Computed values

5-layer stack of WS2 in AbA BcB CaC BcB CaC stacking, stacking listed bottom to top, anions in uppercase
functional: rev-vdW-DF2
remark: not checked against measurements
theoretical band gap: 1.08 eV

gaseous SnH2(NMe3), name: dihydrido(trimethylamine)tin
functional: ωB97X-D3(BJ)
Sn-H distance (center to ligand): 1.774 Å
Sn-N distance: 2.357 Å
H-Sn-H angle: 93 degrees
H-Sn-N angle: 86 degrees

clean amorphous InGaZnO4 surface, C atom (in CH3; bonded to 3 H, and to O of the surface) of reacted AlMe2Cl (split into CH3AlCl (on O) and CH3 (on O)), adsorbed at an areal density of 0.86/nm²
functional: HSE06 ΔSCF on r2SCAN+rVV10 geometries
remark: its lab check passed, but had no case like this; one small patch, and a learned potential made the glass; other products may be lower
core-level C 1s binding energy (from the vacuum level of the adsorbate-free surface, calibrated to one measured line): 292.67 eV

reaction CH3C(O)OOH + Si(OH)3(SiH3) → CH3COOH + Si(OH)3(OSiH3) in aqueous solution, 1 molar in pure water, molecules treated as undissociated, explicit solvent omitted
functional: r2SCAN-D4/SMD//B3LYP-D4
remark: checked against only a few measurements
Gibbs energy of reaction at 25 °C: -530.3 kJ/mol